amorphous ternary oxide containing indium and zinc in a mole ratio of 1 to 1, Zn atom (bonded to 4 O; 2.53 Å from the defect) at an O vacancy holding two H (charge 0; as two H on metals; the missing O was bonded to 3 In; nearest metals In at 1.9 Å, In at 2.3 Å, In at 2.4 Å, Zn at 3.2 Å and Zn at 3.3 Å); LAK on r2SCAN geometries (remark: such values missed their lab check; a learned potential made the glass; includes a lasting rearrangement of the glass); ⁶⁷Zn quadrupolar coupling constant C_Q: 21.2 MHz
rhombohedral LaAlO3 (space group R-3c), vanadium (V, which isn't a vacancy) on Al's site, in its lowest form at each charge; r2SCAN meta-GGA (remark: rough, as the host's stress is far from linear; not checked against measurements); minimum principal component of the elastic dipole tensor, charge state +2, Fermi level at the valence band maximum (positive for expansion): 3.2 eV; middle principal elastic dipole moment at charge +2, Fermi level at VBM (sign convention: positive expands the crystal): 3.2 eV; largest principal value of the elastic dipole tensor in charge state +2 with the Fermi level at the VBM (positive for lattice expansion): 3.5 eV
reaction Ni(CH2CHCH2)(Cp)* → Ni(CH2CHCH)(Cp)* + H* on Ni/Si-terminated NiSi(111) precovered with 7.8 Ni per nm², cell cross-section 1.16 nm^2; rev-vdW-DF2 (remark: the barrier may be far too high, as the path may not begin at the reactant's lowest pose); TS C···H distance (bond cleavage): 1.70 Å; ν‡ (magnitude of the imaginary frequency, fixed slab): 908 cm⁻¹; q_Bader(ads) at the TS: -0.52 e; ZPE correction to E_a,fwd: -0.08 eV
GeTe (space group R3m), polar rhombohedral structure, [101̄1] uniaxial tension, remaining stresses fully relaxed; RPBE (remark: not checked against measurements; the functionals may not fail in the same way); nominal tensile strain at the stress maximum: 8.8 %